First-principles data

According to scalar-relativistic r2SCAN, an isolated F⁰–Ba⁰ atom pair (lowest electronic state found, the interaction energy over the bare nuclei's repulsion) (remark: not checked against measurements) has an interatomic screening function at 0.2 Å separation of 0.246, an interatomic screening function at 0.25 Å separation of 0.189, an interatomic screening function at 0.3 Å separation of 0.151, an interatomic screening function at 0.35 Å separation of 0.122, an interatomic screening function at 0.4 Å separation of 0.0994 and an interatomic screening function at 0.45 Å separation of 0.0807.